DFT results

## Au at the Σ7 (321)[-111] symmetric tilt grain boundary in bcc Mo, substituting for Mo 2.3 Å from the boundary plane, one solute atom per 0.93 nm²
r²SCAN results
remark: this method missed its lab check
ΔE<sub>seg</sub> (bulk Mo substitutional reference, negative = exothermic segregation): -0.58 eV